Relaxed structures from a DFT study of Sn at the coincidence interface of Mo(110) with two sheets of graphene

They can include metastable forms and reference structures, such as a clean host or a free molecule. Learned potentials proposed many of the starting structures, and made any amorphous part.

A slab (C88Mo96Sn, net moment 1.8 μB), relaxed in r2SCAN+rVV10 with the first 60 atoms held:
185
Lattice="1.8149 10.2666 0 -9.9819 5.1333 0 0 0 30.06" pbc="T T F"
C -5.473 10.73 9.573
C -4.086 11.024 9.614
C -4.894 8.398 9.722
C -5.863 9.403 9.737
C -6.438 11.729 9.739
C -3.52 8.694 9.757
C -3.122 10.023 9.778
C -3.699 12.345 9.825
C -6.036 13.057 9.795
C -4.665 13.352 9.801
C -5.284 7.086 10
C -2.564 7.698 10.038
C -6.088 4.4 10.061
C -4.325 6.07 10.112
C -2.96 6.374 10.145
C -7.204 9.109 10.107
C -1.772 10.313 10.148
C -7.791 11.437 10.077
C -6.99 14.052 10.092
C -4.173 2.376 10.19
C -4.732 4.732 10.185
C -8.411 5.111 10.191
C -7.046 5.419 10.156
C -6.639 6.76 10.165
C 1.209 7.289 10.248
C -1.184 7.99 10.241
C -8.188 10.099 10.226
C -3.769 3.719 10.337
C -2.386 4.034 10.342
C 0.403 4.657 10.347
C -1.989 5.363 10.343
C -0.193 6.996 10.321
C -8.987 7.451 10.337
C -7.604 7.77 10.289
C -0.783 9.33 10.274
C -1.373 11.651 10.318
C -8.371 13.76 10.276
C -1.795 1.696 10.385
C 0.005 3.324 10.447
C -0.593 5.658 10.414
C -9.383 6.122 10.379
C 0.618 9.624 10.358
C -0.797 0.695 10.466
C -1.396 3.029 10.454
Mo -7.962 4.524 12.526
Mo -5.227 4.489 12.514
Mo -3.43 7.044 12.519
Mo -6.158 7.075 12.505
Mo -7.042 9.609 12.515
Mo -7.939 12.18 12.54
Mo -2.529 12.222 12.537
Mo -1.604 1.899 12.626
Mo -2.489 4.467 12.597
Mo 0.206 4.518 12.61
Mo -8.897 7.095 12.6
Mo -0.707 7.073 12.592
Mo -4.327 9.641 12.594
Mo -1.64 9.649 12.56
Mo 1.114 9.608 12.603
Mo -5.235 12.199 12.588
Sn -4.629 9.934 3.787
C -4.392 9.78 6.445
C -5.381 10.796 6.437
C -3.011 10.094 6.532
C -6.757 10.482 6.546
C -4.971 12.128 6.534
C -4.8 8.446 6.573
C -2.038 9.084 6.619
C -7.73 11.49 6.611
C -7.326 12.821 6.626
C -5.951 13.128 6.627
C 0.883 6.05 6.739
C -0.095 7.057 6.738
C -3.819 7.448 6.688
C -2.445 7.755 6.674
C -6.171 8.15 6.7
C 0.308 8.385 6.722
C -7.152 9.158 6.693
C -0.67 9.392 6.722
C -2.616 11.421 6.656
C -3.6 12.427 6.654
C -8.3 13.824 6.736
C -5.016 3.482 6.813
C -7.366 4.184 6.776
C -5.994 4.489 6.828
C -4.22 6.126 6.835
C -6.569 6.827 6.843
C -1.469 6.752 6.782
C -0.27 10.718 6.84
C -1.252 11.723 6.839
C -0.713 0.755 6.941
C -3.646 3.789 6.933
C 0.484 4.726 6.872
C -3.243 5.12 6.926
C -8.343 5.189 6.878
C -1.869 5.426 6.913
C -5.592 5.819 6.854
C -7.941 6.519 6.927
C -8.517 8.855 6.868
C -7.901 15.151 6.861
C -0.31 2.084 7.02
C -2.666 2.783 6.967
C -1.292 3.091 7.03
C -0.889 4.422 6.976
C -8.919 7.526 6.972
Mo -6.164 3.215 14.708
Mo -3.447 3.212 14.74
Mo -7.05 5.778 14.701
Mo -4.333 5.789 14.697
Mo -2.513 8.336 14.733
Mo 0.204 8.344 14.741
Mo -7.935 8.355 14.732
Mo -5.224 8.353 14.702
Mo -8.848 10.924 14.735
Mo -6.143 10.929 14.714
Mo -3.435 10.903 14.724
Mo -0.723 10.904 14.747
Mo -7.059 13.488 14.734
Mo -0.7 3.216 14.78
Mo -9.772 5.78 14.768
Mo -1.61 5.783 14.761
Mo -1.616 1.932 16.972
Mo -7.956 4.495 16.957
Mo -5.245 4.502 16.955
Mo -2.526 4.503 16.963
Mo 0.214 4.498 16.97
Mo -8.859 7.061 16.963
Mo -6.141 7.063 16.954
Mo -3.431 7.068 16.955
Mo -0.698 7.061 16.969
Mo -7.048 9.631 16.96
Mo -4.335 9.632 16.953
Mo -1.614 9.628 16.967
Mo 1.109 9.633 16.971
Mo -7.958 12.2 16.964
Mo -5.238 12.198 16.955
Mo -2.525 12.2 16.964
Mo -6.149 3.218 19.192
Mo -3.429 3.216 19.193
Mo -0.702 3.215 19.19
Mo -9.775 5.782 19.191
Mo -7.053 5.782 19.192
Mo -4.333 5.782 19.191
Mo -1.611 5.781 19.19
Mo -7.957 8.348 19.193
Mo -5.238 8.346 19.191
Mo -2.519 8.349 19.189
Mo 0.205 8.348 19.196
Mo -8.866 10.914 19.197
Mo -6.144 10.914 19.19
Mo -3.428 10.916 19.191
Mo -0.706 10.916 19.198
Mo -7.053 13.481 19.19
Mo -1.61 1.931 21.426
Mo -7.961 4.5 21.426
Mo -5.241 4.498 21.426
Mo -2.517 4.497 21.426
Mo 0.205 4.499 21.426
Mo -8.869 7.066 21.427
Mo -6.146 7.065 21.425
Mo -3.425 7.063 21.425
Mo -0.703 7.066 21.428
Mo -7.053 9.63 21.426
Mo -4.331 9.631 21.425
Mo -1.61 9.633 21.427
Mo 1.113 9.631 21.428
Mo -7.961 12.197 21.427
Mo -5.24 12.199 21.425
Mo -2.519 12.2 21.426
Mo -6.148 3.216 23.556
Mo -3.425 3.216 23.554
Mo -0.702 3.215 23.555
Mo -9.777 5.782 23.555
Mo -7.055 5.78 23.555
Mo -4.331 5.783 23.555
Mo -1.61 5.782 23.554
Mo -7.961 8.347 23.554
Mo -5.239 8.348 23.556
Mo -2.519 8.35 23.555
Mo 0.205 8.348 23.555
Mo -8.869 10.914 23.554
Mo -6.145 10.914 23.555
Mo -3.426 10.916 23.555
Mo -0.703 10.916 23.554
Mo -7.053 13.481 23.556
